{"compound": "LaI2", "system": "sheet, +0.8% biaxial strain in its plane", "method": "PBE+D3", "workfunction [eV]": 3.83}